CdHg3S4 (P-43m), on the lattice of MgHg3S4 by HISS -> average electron effective mass 0.11 m_e
KLiZn3O4 (Cm, No. 8) by LDA -> average electron effective mass 0.29 m_e